- α-cristobalite SiO2(101) surface with 4.9 single silanol groups per nm², band of the wag of CH2 bonded to C and N (mixed with the umbrella of CH3 bonded to C; 4 modes per cell) at the reacting site after the step O-H* + Hf(NEt2)4 → O-Hf(NEt2)3* + HNEt2, A_cell = 1.6 nm²: PBEsol (remark: such values missed their lab check in r2SCAN+rVV10; the product may have lower forms) ω_harm (intensity-weighted mean) 1334 1/cm